Computed values

| formula | method | remark | result |
|---|---|---|---|
| reaction Ru(C2H5)(Cp)* → Ru(Cp)* + C2H5* on Ru(0001) | harmonic transition-state theory on RPBE//rev-vdW-DF2 | no saddle, as the path falls straight to the products | log10(kf/s⁻¹) at 200 °C 10.3; log10(kf/s⁻¹) at 300 °C 10.7; log10(kf/s⁻¹) at 400 °C 11.0; log10 of the reverse rate coefficient in s⁻¹ per surface site at 300 °C, for unit coverages of the reacting species 3.8 |
| elementary step cyclo[CH(O)CHCH₂CH₂CHCH]* + O* -> cyclo[CH(O)CHCH₂CHCHCH]* + OH* on the Rh(211) surface | harmonic transition-state theory on RPBE//rev-vdW-DF2 | - | log10 of the forward rate constant in s⁻¹ at 200 °C, per site at unit coverages 0.8; log10 of the forward rate constant in s⁻¹ at 300 °C, per site at unit coverages 2.9; log10 of the forward rate constant in s⁻¹ at 400 °C, per site at unit coverages 4.4; log10 of the reverse rate coefficient in s⁻¹ per surface site at 300 °C, for unit coverages of the reacting species -2.1 |
| SiH₂Cl₂(ads) → SiHCl₂(ads) + H(ads) on the Mo(111) surface | harmonic transition-state theory on rev-vdW-DF2 | this method missed its lab check on barriers; it probably has a faster way to split | log10(kf/s⁻¹) at 200 °C 12.7; log10(kf/s⁻¹) at 300 °C 12.8; log10(kf/s⁻¹) at 400 °C 12.8; log10 of the reverse rate coefficient in s⁻¹ per surface site at 300 °C, for unit coverages of the reacting species 5.1; log10 γ at 300 °C, γ = reaction probability per gas-surface collision 0.0 |